{"compound": "the reaction CH3CH2I* → CH2CH2I* + H* on Ir(111) precovered with 1.9 (MeCp) per nm²", "system": "1.61 nm² cell", "method": "RPBE//rev-vdW-DF2", "remark": "further bonds break past the saddle; the reactant is unbound in this method, so this means little", "activation energy (Ea) relative to the adsorbed reactant state [eV]": 0.62}
{"compound": "polar orthorhombic (Pca21) HfO2 with Ca on 6.25% of the cation sites and compensating vacancies on 3.12% of the O sites", "system": "clamped to the polar phase's (111) plane at -2% biaxial strain, in its own lowest orientation, one quasi-random Hf30Ca2O62 cell", "method": "r²SCAN", "remark": "not checked against measurements", "total energy relative to the ferroelectric orthorhombic (Pca2_1) film [meV per formula unit]": 0.0}